DFT results

a collision-limit estimate on PBE0-D3(BJ) predicts that the gas-phase reaction [La(NCO)3]2 → 2 La(NCO)3 (remark: not checked against measurements; the dimer is a loose pair) has a log10 of an upper bound on the high-pressure rate constant in s⁻¹ (200 °C) of -5.8, a log10 of an upper bound on the high-pressure rate constant in s⁻¹ (300 °C) of -1.2 and a log10 of an upper bound on the high-pressure rate constant in s⁻¹ (400 °C) of 2.0.
a collision-limit estimate on CCSD(T)//PBE0-D3(BJ) predicts that the gas-phase reaction MgCp2(NHMe2) → MgCp2 + HNMe2 (remark: not checked against measurements) has a log10 of an upper bound on the high-pressure rate constant in s⁻¹ (200 °C) of 12.3.
a collision-limit estimate on ωB97M-V//PBE0-D3(BJ) predicts that the gas-phase reaction Ge(NMe2)3(OH) → Ge(NMe2)3 + OH (remark: not checked against measurements) has a log10 of an upper bound on the high-pressure rate constant in s⁻¹ (200 °C) of -29.3, a log10 of an upper bound on the high-pressure rate constant in s⁻¹ (300 °C) of -21.1 and a log10 of an upper bound on the high-pressure rate constant in s⁻¹ (400 °C) of -15.3.
a collision-limit estimate on ωB97M-V//PBE0-D3(BJ) predicts that the gas-phase reaction GaMe3 → GaMe2 + Me (remark: not checked against measurements) has a log10 of an upper bound on the high-pressure rate constant in s⁻¹ (200 °C) of -16.8, a log10 of an upper bound on the high-pressure rate constant in s⁻¹ (300 °C) of -10.7 and a log10 of an upper bound on the high-pressure rate constant in s⁻¹ (400 °C) of -6.4.
a collision-limit estimate on r2SCAN-D4//PBE0-D3(BJ) predicts that the gas-phase reaction TeHI → TeH + I (remark: not checked against measurements; spin-orbit coupling is treated only roughly) has a log10 of an upper bound on the high-pressure rate constant in s⁻¹ (200 °C) of -2.2, a log10 of an upper bound on the high-pressure rate constant in s⁻¹ (300 °C) of 0.8 and a log10 of an upper bound on the high-pressure rate constant in s⁻¹ (400 °C) of 2.9.
a collision-limit estimate on ωB97M(2)//PBE0-D3(BJ) gives the gas-phase reaction Ca(OEt)2 → Ca(OEt) + OEt (remark: not checked against measurements) a log10 of an upper bound on the high-pressure rate constant in s⁻¹ (200 °C) of -24.9, a log10 of an upper bound on the high-pressure rate constant in s⁻¹ (300 °C) of -17.3 and a log10 of an upper bound on the high-pressure rate constant in s⁻¹ (400 °C) of -12.0.
a collision-limit estimate on r2SCAN-D4//PBE0-D3(BJ) predicts that the gas-phase reaction Ru(EtCp)Et(CO)2 → Ru(EtCp)Et(CO) + CO (remark: not checked against measurements) has a log10 of an upper bound on the high-pressure rate constant in s⁻¹ (200 °C) of -1.2, a log10 of an upper bound on the high-pressure rate constant in s⁻¹ (300 °C) of 2.1 and a log10 of an upper bound on the high-pressure rate constant in s⁻¹ (400 °C) of 4.5.
a collision-limit estimate on CCSD(T)//PBE0-D3(BJ) predicts that the gas-phase reaction TiF4(SMe2) → TiF4 + Me2S (remark: not checked against measurements) has a log10 of an upper bound on the high-pressure rate constant in s⁻¹ (200 °C) of 11.4 and a log10 of an upper bound on the high-pressure rate constant in s⁻¹ (300 °C) of 12.5.